DFT results

[r²SCAN] Sr2InVO5 (strontium indium vanadium oxide) (Ima2): maximum local spin moment = 1.830 μ_B